Computed values

With DFT-r2SCAN, we obtain for scheelite-type HoVO4 a Vzz at the V nucleus of 5.20 ×10²¹ V/m², an EFG asymmetry (V) of 0.00, a V quadrupolar coupling constant CQ (absolute value) of 6.54 MHz, a frequency of the uppermost V NQR line of 1.40 MHz, a Vzz at the O nucleus of 3.12 ×10²¹ V/m² and an EFG asymmetry (O) of 0.56. With DFT-r2SCAN, we obtain for Ta4CuGe (P4/mcc, #124) a Vzz at the Ta nucleus of 11.8 ×10²¹ V/m², an EFG asymmetry (Ta) of 0.25, a Ta quadrupolar coupling constant CQ (absolute value) of 908 MHz, a frequency of the uppermost Ta NQR line of 193 MHz, a Vzz at the Cu nucleus of 1.01 ×10²¹ V/m² and an EFG asymmetry (Cu) of 0.00. Calculations on Cs2NaAu3F12 (R-3, #148) with DFT-r2SCAN yield a Vzz at the Cs nucleus of 4.31 ×10²¹ V/m², an EFG asymmetry (Cs) of 0.00, a Cs quadrupolar coupling constant CQ (absolute value) of 0.358 MHz, a frequency of the uppermost Cs NQR line of 0.077 MHz, a Vzz at the Na nucleus of -0.44 ×10²¹ V/m² and an EFG asymmetry (Na) of 0.00. With DFT-r2SCAN, we obtain for Y2PdSn2 (C2/m, #12) a Vzz at the Pd nucleus of 4.62 ×10²¹ V/m², an EFG asymmetry (Pd) of 0.23, a Pd quadrupolar coupling constant CQ (absolute value) of 73.7 MHz and a frequency of the uppermost Pd NQR line of 21.9 MHz.